Task: estimate the r²SCAN result for AlCdSbTe (Pmn2_1) (temperature: 300).
Answer: c-axis phonon thermal conductivity κ_ph at room temperature (Boltzmann transport equation, r²SCAN meta-GGA) 5.44 W/m-K

Q: What does PBEsol, for the best-conducting or the mean polarisation give for TiHf4N4 (I4/m) (wavelength: 633, thickness: 10) (remark: above a zero of ε1 at 4.11 eV that is too damped to count)?
A: The ħω_p of the lowest plasmon (most conductive polarisation or polarisation average) is 20.21 eV.

Task: estimate the r²SCAN result for TiNb5C5 (Cm).
Answer: mass density 7.18 g/cm^3, formation energy with respect to competing phases -23 meV atom⁻¹, cohesive energy per atom 7.58 eV/atom and density of states at the Fermi level 0.30 per eV per atom

Task: estimate the optB86b-vdW result for ZnBaSi (P6_3/mmc).
Answer: formation energy -0.44 eV/atom

Task: estimate the r²SCAN result for NaKGeO3 (Pna2_1).
Answer: calculated energy band gap 3.93 eV

Task: estimate the r²SCAN, at 300 K with vibrations result for AlNi6W (P4/mmm).
Answer: equilibrium volume at room temperature (r2SCAN + phonons) 11.47 Å³/atom

Q: What does GGA-PBEsol give for InPd2Te (P-6m2) (wavelength: 633, thickness: 10)?
A: The lowest of the three principal plasma energies is 3.95 eV, the intermediate principal plasma energy normalized to the largest is 1, the reflectivity at 633 nm is 58 %, the LSPR quality factor −ε′/ε″ (λ = 633 nm) is 0.06, the L* value is 81 and the colour coordinate a* is -3.

Task: estimate the HSE result for SrAl4O7 (Pnma).
Answer: calculated energy band gap 5.75 eV
In experiments on SrAl4O7 (C2/c), the optical gap is 5.11 eV (powder, doped with 15% Dy3+, combustion synthesis, UV absorption).

Task: estimate the HSE result for SnZnAg2TeS3 (P1).
Answer: calculated energy band gap 1.45 eV

Q: What does Boltzmann equation in r²SCAN+U give for CrDy3O6 (R-3) (remark: without scattering by spins)?
A: The ratio of maximum to minimum directional lattice thermal conductivity at room temperature from the Boltzmann transport equation with r2SCAN+U is 1.24, the r2SCAN+U BTE phonon thermal conductivity κ_ph in the direction of poorest heat conduction at room temperature is 10.71 W/m-K, the Tr(κ_ph)/3 at room temperature from the phonon Boltzmann equation at the r2SCAN+U level is 12.45 W/m-K and the average lattice thermal conductivity at room temperature for a grain size of 50 nm (r2SCAN+U) is 4.1 W/m-K.

Q: What does AMSET without the carriers' screening of phonons (r²SCAN's bands fitted to HSE06's, with spin-orbit coupling) give for chalcopyrite AgGaSe2 (I-42d)?
A: The hole mobility at 600 K (AMSET) is 16 cm²/(V s), the AMSET power factor S²σ at optimal hole doping at 600 K is 9.2 μW/(cm K²), the p-type Seebeck coefficient S (10¹⁹ cm⁻³, 600 K, AMSET) is 388 μV K⁻¹, the peak p-type ZT at 600 K with an assumed lattice thermal conductivity is 0.37, the μ_h (AMSET, 600 K, second-best axis) is 14 cm²/(V s) and the hole POP scattering rate at 600 K (undoped crystal) is 135.7 per ps.

Task: estimate the r²SCAN, with independent particles result for Ni2Hf2Si3 (Cmcm).
Answer: imaginary part of the film's refractive index at 193 nm 2.46, film refractive index at 193 nm 1.98 and thickness for OD 3 at 193 nm 43 nm

Task: estimate the r²SCAN+U result for GaFeBi2O6 (P1).
Answer: volume 13.4 Å³/atom

Q: What does the Bethe-Salpeter equation for an X-ray absorption spectrum (on r²SCAN's bands) give for alpha-sulphur (remark: at one of S's 4 sites)?
A: The BSE absorption cross-section at the first S K-edge peak is 0.56 Mb.

Task: estimate the r²SCAN result for a (100) slab of MoYB3 (P2_1/m).
Answer: surface energy γ 2.36 J/m²

Task: estimate the derived from AMSET without the carriers' screening of phonons (r²SCAN's bands fitted to HSE06's, with spin-orbit coupling), and from the phonons' Boltzmann equation (r²SCAN) result for pyrite-type CdS2 (Pa-3).
Answer: peak n-type ZT at 900 K with the lattice thermal conductivity scaled from 300 K 0.931